r²SCAN run on FeSbTe (P21/c), (001) surface, ending in SbTe over 2 Fe finished: tensile surface stress averaged over directions = -0.4 N/m
r²SCAN run on Sr2MgReO6(001) surface (C2/m), top layer half a layer of Mg, then O finished: work function = 2.47 eV
HSE06 run on TaRuSb(111) surface (F-43m), top layer Sb, then Ru, from the bulk band edges finished: ionization energy = 5.12 eV
r²SCAN with HSE06 band edges run on Lu2ZrO5 (Cmcm), Zr_Lu center (remark: further charges may be stable) finished: zero phonon line (hole capture at charge 0) = 5.00 eV, relaxation energy (hole capture at charge 0) = 1.10 eV, mean phonon energy (hole capture at charge 0) = 71 meV, lower bound on the Huang Rhys factor (hole capture at charge 0) = 15.5, classical barrier to nonradiative capture (hole capture at charge 0) = 3.47 eV, emission peak if radiative (hole capture at charge 0) = 3.90 eV
r²SCAN run on InP, O_P-V_P associate (remark: the host may rearrange around O_P–v_P(+2)) finished: metastable transition level above valence band (+2/+1) = 0.44 eV
r²SCAN run on TaW3(010) surface (Cmcm), top layer TaW3, then TaW3 finished: tensile surface stress averaged over directions = 4.4 N/m
HSE06 run on K2NaTlO3(100) surface (P21/c), top layer K, then Na, from the bulk band edges finished: electron affinity = 1.38 eV
r²SCAN run on Ag3PSe4 (Pmn21), (010) surface, ending in 2 Se over 2 Ag finished: filled surface states above valence top = 0.10 eV, tensile surface stress averaged over directions = 0.2 N/m